- the gas-phase dissociative electron attachment e⁻ + InMe2(CH2Ph) → InMe2⁻ + CH2Ph: ωB97M-V//ωB97X-D3(BJ) (remark: not checked against measurements) thermochemical threshold at 0 K 1.04 eV
- the gas-phase dissociative ionization e⁻ + GaHBr2 → GaBr2 + H⁺ + 2 e⁻: r2SCAN-D4//ωB97X-D3(BJ) (remark: not checked against measurements) thermochemical threshold at 0 K 16.67 eV
- gas-phase dissociative electron attachment e⁻ + GaEtCl2 → GaCl2 + C2H5⁻: r2SCAN-D4//ωB97X-D3(BJ) (remark: not checked against measurements) thermochemical threshold at 0 K 3.21 eV
- gas-phase ion-pair formation e⁻ + GeCl4(PMe3) → GeCl3(PMe3)⁺ + Cl⁻ + e⁻: PBE0-D3(BJ)//ωB97X-D3(BJ) (remark: not checked against measurements) thermochemical threshold at 0 K 5.40 eV
- dissociative electron attachment to gas-phase CFClI2 yielding F⁻ and CClI2: B2GP-PLYP-D3(BJ)//ωB97X-D3(BJ) (remark: not checked against measurements) thermochemical threshold at 0 K 0.86 eV
- gas-phase dissociative electron attachment e⁻ + Sr(allyl)2 → Sr(allyl)⁻ + allyl: PBE0-D3(BJ)//ωB97X-D3(BJ) (remark: not checked against measurements) thermochemical threshold at 0 K 1.53 eV
- dissociative attachment process e + SiHClI → Cl + SiHI⁻ in the gas phase: B2GP-PLYP-D3(BJ)//ωB97X-D3(BJ) (remark: not checked against measurements) thermochemical threshold at 0 K 1.89 eV
- gas-phase ion-pair formation e⁻ + InMe2(OiPr) → InMe2⁺ + OiPr⁻ + e⁻: B2GP-PLYP-D3(BJ)//ωB97X-D3(BJ) (remark: not checked against measurements) thermochemical threshold at 0 K 7.52 eV